Task: estimate the AM05 result for Rh6CoNiAl8 intermetallic (space group I4/mmm, #139) (+3% biaxial strain in the (001) plane, other dimensions held).
Answer: N(E) within ~0.4 eV of EF 0.413 states/eV per atom

Task: estimate the r2SCAN result for SrMgNiPdSi2 (space group P21/m).
Answer: N(E) within ~0.4 eV of EF 0.422 states/eV per atom and total-energy difference E − E(ordered P2/m) 0.794 meV per atom